Calculated properties

Within r²SCAN+rVV10 on rev-vdW-DF2 geometries, an ordered monolayer of the sulfonic acid C6H6O3S (R-SO3H → RSO3* + H*, R = phenyl, H* on a surface anion) on clean RuO$_{2}$(110) surface (5.1 molecules/nm², 2 per cell) (remark: this kind of calculation missed its lab check; r2SCAN+rVV10's magnetism here may be an artefact; such changes were mostly too negative; not every molecule is bonded to the surface; without spin, though the layer may be magnetic) is found to have a change in work function on coating of 0.87 eV.

Within r2SCAN meta-GGA, a free-standing 1.19 nm thick (10-10) film of Re (space group P63/mmc) (10 atomic layers, both faces Re-terminated and cut 0.80 Å above the next layer) is found to have a density of states at the Fermi level of 0.784 states/(eV atom).

Within r²SCAN on HSE06 geometries, Hf-site Pd (Pd$_\text{Hf}$) in m-HfO$_{2}$ (charge -3, spin 1/2, about C1 symmetry, nucleus: O with 3 Hf at 2.11 to 2.16 Å and 1 Pd at 2.26 Å, 2.26 Å from the atom with the most spin) is found to have a quadrupole coupling eQVzz/h of ¹⁷O of 1.27 MHz and a net spin on the atom (in its Voronoi cell) of 0.075 electrons.

Within binary-encounter-Bethe (BEB) theory on G0W0 levels//ωB97X-D3(BJ), gaseous TaCl5(NCMe) (name: (acetonitrile)pentachlorotantalum) (remark: not checked against measurements) is found to have an electron-impact ionization rate coefficient (Maxwellian electrons, kT = 2 eV) of 6.4e-16 m³/s, an electron-impact ionization rate coefficient (Maxwellian electrons, kT = 3 eV) of 5.9e-15 m³/s, an electron-impact ionization rate coefficient (Maxwellian electrons, kT = 5 eV) of 4e-14 m³/s and an electron-impact ionization rate coefficient (Maxwellian electrons, kT = 10 eV) of 2.1e-13 m³/s.